Computed values

At the rev-vdW-DF2 level, CCHCHCHCHC adsorbed on Ir(100) shows a shortest C–Ir bond length between adsorbate and surface of 2.09 angstrom and a length of the longest C-C bond within the adsorbed species of 1.51 angstrom.